compound, space group, case, method, result
Ti2As2O7, No. 15, ISPIN = 1, r²SCAN+U+rVV10, volumetric mass density 4.43 g/cc
Ca4PbTe5, No. 87, -, HSE06, theoretical energy gap 2.3 eV
AlPS4, I-4, -, HSE06, theoretical energy gap 3.5 eV
arsenic monofluoride, No. 4, -, r²SCAN+rVV10, volumetric mass density 3.88 g/cc; E_compound − E_competing phases 177 meV atom⁻¹; atomisation energy per atom 3.33 eV/atom
CuCr5S8, I-4m2, -, HSE06, theoretical energy gap 0.0 eV
Sr2La3Fe2Nb2P2N7, I4/mmm, -, r2SCAN, magnetic moment 0.0 μ_B/atom
Y2CoSnO6, No. 14, -, r²SCAN+U+rVV10, average volume per atom 12 Å3/atom
ZrNbMn4, No. 216, -, PBEsol, bulk modulus B_0 221 GPa
Y4MnFe3O12, No. 7, -, r2SCAN, bulk modulus B_0 186 GPa
KTlBiF6, Pc, -, G0W0 from HSE06, "min. E_g^dir (G0W0, HSE06 start) 5.33 eV; minimum direct gap minus fundamental gap (G0W0 on HSE06) 0.00 eV"
CuNiF7, No. 2, -, derived from the RPA on formation and cohesion (on r²SCAN's orbitals), random-phase approximation (RPA) formation energy E_f normalized per F atom -1.63 eV
ZnGa2SnN4, No. 7, -, HSE06, theoretical energy gap 2.1 eV